Computed values

* ZnMgSi$_{2}$O$_{6}$ (Cm), +1% uniaxial strain along [010]: DFT-PBEsol (remark: doubtful) hole eff. mass (directional harmonic avg.) 2.148 m_e
* Sr2TiGeO6 (Fm-3m): DFT (r2SCAN) (remark: doubtful) hole eff. mass (directional harmonic avg.) 1.086 m_e
* Zn$_{2}$Pb$_{2}$S$_{3}$Te (P3m1): LAK hole eff. mass (directional harmonic avg.) 0.700 m_e
* Ga$_{6}$ZnSiN$_{8}$ (P$\bar{4}$2m), +1.2% shear strain between [110] and [001]: DFT-PBEsol (remark: doubtful) hole eff. mass (directional harmonic avg.) 0.499 m_e
* Zr$_{2}$HfS$_{6}$ (P$\bar{3}$m1): r2SCAN+D3(BJ) hole eff. mass (directional harmonic avg.) 0.788 m_e
* SnSi11 (C2): DFT (r2SCAN) hole eff. mass (directional harmonic avg.) 0.210 m_e
* Ti2CaBaO6 (P4/mmm), uniaxial strain ∥ [110]: +1%: DFT-PBEsol (remark: doubtful) hole eff. mass (directional harmonic avg.) 1.171 m_e
* NbTaO$_{5}$ (Cmcm): vdW-DF-cx (remark: doubtful) hole eff. mass (directional harmonic avg.) 1.435 m_e
* WMo3S8 (Pmm2), +2.4% biaxial strain in the (001) plane, other dimensions held: PBE+D3(BJ) hole eff. mass (directional harmonic avg.) 0.753 m_e, strain energy 8.564 meV/atom, avg. in-plane stress (+ = tension) 3.310 GPa
* MgCdSSe (P3m1): DFT-PBE hole eff. mass (directional harmonic avg.) 0.406 m_e
* wurtzite GaP (P63mc): GLLB-SC hole eff. mass (directional harmonic avg.) 0.283 m_e [observed: GaP (F-43m): hole mass = 0.5 m_e (298 K)]
* Cu$_{7}$AgO$_{4}$ (C2/m), +4.5% biaxial strain in the (001) plane: DFT (r2SCAN) hole eff. mass (directional harmonic avg.) 0.787 m_e